Simulation summary

Formula & Space group & Method & Result \\
\hline
Ga₃BN₃As & P3m1, no. 156 & HSE06 hybrid DFT & average DOS within approximately ±0.2 eV of the Fermi level 0.116 states/eV per atom \\
RhCu2In & I-4m2 & SCAN & average DOS within approximately ±0.2 eV of the Fermi level 0.323 states/eV per atom; mean Fermi velocity ⟨vF⟩ 7.838 10⁵ m/s \\